Crystal, System, Functional, Remark, Smallest eigenvalue of the static dielectric tensor, Median eigenvalue of the static permittivity tensor εs, Static relative permittivity εr (maximum principal value)
La-doped anatase TiO₂ with 1 La on the Ti sublattice and 1 H at interstitial sites per 8 f.u., "lowest-energy configuration found, relaxed to zero stress, space group P1, parent anatase axes with a ≤ b, single domain at 0 K and constant strain", DFT (LDA), "the same calculation in r2SCAN+rVV10 missed its lab check; the cell is polar, so this may be a frozen ferroelectric's response", 24.7, 31.7, 38.0
rutile TiO2 with 2 Ga for Ti and 1 O vacancy in 8 formula units, "lowest arrangement found, (110) film clamped to the lattice of RuO2, space group P1, the ideal rutile cell's axes a ≤ b, single domain at 0 K and fixed strain", r2SCAN+rVV10 with PBEsol's Born charges and ε∞, "this method missed its lab check; for one orientation of the dopants; the cell is polar, so this may be a frozen ferroelectric's response; undoped rutile TiO2 comes out much too soft", 58.8, 75.7, 95.2